Simulation summary

With rev-vdW-DF2, we obtain for the band of the umbrella of GeH3 bonded to Sn (one mode per cell) at the reacting site after the step Ge2H6(g) → GeH3* + GeH3* (at the two atoms of one dimer (bare Si and bare Sn)) on Si(001)-(2×1) slab with the remaining surface sites passivated by hydrogen (2.4 nm² per periodic cell) (remark: not checked against measurements; the product may have lower forms) an IR intensity per cell with the field normal to the surface of 73 km/mol.
With PBEsol, we obtain for the band of the antisymmetric C-H stretch of CH3 bonded to N (the higher in wavenumber of 2 such; 6 modes per cell) at the reacting site after the step Ge-O-H* + Hf(NMe2)4 → Ge-O-Hf(NMe2)3* + HNMe2 (earlier: GeCl4 binds at O-H and loses Cl as HCl, then H2O replaces the grafted group's Cl with OH, releasing HCl (three times)) on α-cristobalite SiO2(101) surface with 4.9 single silanol groups per nm² (1.6 nm² per periodic cell) (remark: not checked against measurements; the product may have lower forms) an IR intensity per cell with the field normal to the surface of 13 km/mol.
Calculations on the band of the W-O stretch of O bonded to Ga and W (mixed with the Ga-O stretch of O bonded to Ga and W; one mode per cell) at the reacting site before the step O-H* + O-WF5* → (O)2WF4* + HF (earlier: WF6 binds at O-H and loses F as HF) on amorphous InGaZnO4 with 6.9 OH per nm² (1.2 nm² cell) with r2SCAN+rVV10 (remark: not checked against measurements; one small patch, and a learned potential made the glass) yield an IR intensity per cell with the field normal to the surface of 33 km/mol.
Calculations on the band of the antisymmetric deformation of CH3 bonded to N (the lower in wavenumber of 2 such; 2 modes per cell) at the reacting site before the step SiMe3* → SiMe2* + Me* (earlier: SiMe3(NMe2) dissociates at its bond to NMe2) on clean Ru(0001) surface (1.0 nm² per periodic cell) with r2SCAN+rVV10 (remark: not checked against measurements) yield an IR intensity per cell with the field normal to the surface of 0.0 km/mol.
Calculations on the band of the N-H stretch of hydrogen-bonded NH bonded to two Si (the higher in wavenumber of 2 such; one mode per cell) at the reacting site after the step N-H* + SiCl4 → N-SiCl3* + HCl on β-Si3N4(0001) with 6.0 NH2/nm² and 6.0 NH/nm² (1.5 nm² per periodic cell) with rev-vdW-DF2 (remark: not checked against measurements; the product may have lower forms) yield an IR intensity per cell with the field normal to the surface of 19 km/mol.